First-principles data

Calculations on the decomposition step of surface-bound cyclic CCH₂CH₂CHCHCH₂CH₂CH to cyclic CCH₂CH₂CHCHCHCH₂CH plus adsorbed H on Rh(211) with rev-vdW-DF2 yield a C-H bond length in the transition state (breaking bond) of 1.46 angstrom, a magnitude of the imaginary vibrational wavenumber at the saddle point, slab kept rigid of 792 cm^-1, a Bader charge on the adsorbate in the transition state (net) of -0.22 e and a change in forward activation energy on including zero-point energy of -0.13 eV.